DFT results

With ωB97X-D3(BJ), we obtain for the gas-phase ligand exchange TaH2F3 + SiH4 → TaH3F2 + SiH3F a length of the reacting Ta–F bond in the first reactant of 1.87 angstrom, a Ta-F Mayer BO (reacting bond, reactant 1) of 1.06, a Hirshfeld stockholder charge of the first reactant's tantalum atom of 0.84 e, a bond distance d(Si–H) (reactant 2, reacting bond) of 1.48 angstrom, a second-reactant Mayer bond order for the Si–H bond that undergoes reaction of 0.96 and a q_Hirshfeld(Si) in reactant 2 of 0.29 e.
Calculations on the transition state of the gas-phase ligand metathesis of TaF5 with In(CH3)3 yielding Ta(CH3)F4 and In(CH3)2F (S = 0 pathway, step 2 of 2) with ωB97X-D3(BJ) yield a tantalum–fluorine distance for the bond that the reaction cleaves of 2.06 angstrom, a Ta-F Mayer bond order (bond broken by the reaction) of 0.52, an indium–carbon distance for the bond that the reaction cleaves of 2.96 angstrom, an In-C Mayer bond order (bond broken by the reaction) of 0.13, a d(Ta–C) for the bond formed by the reaction of 2.23 angstrom and a Mayer bond order of the Ta–C bond formed in the reaction of 0.93.
With ωB97X-D3(BJ), we obtain for the pre-reactive complex for the protonolysis reaction Ta(CH3O)3F2 + CH3OH → Ta(CH3O)4F + HF in the gas phase (total electron spin 0) a tantalum–fluorine distance for the bond that the reaction cleaves of 1.95 angstrom, a Ta-F Mayer bond order (bond broken by the reaction) of 0.85, a hydrogen–oxygen distance for the bond that the reaction cleaves of 0.97 angstrom, a H-O Mayer bond order (bond broken by the reaction) of 0.93, a d(Ta–O) for the bond formed by the reaction of 2.31 angstrom and a Mayer bond order of the Ta–O bond formed in the reaction of 0.34.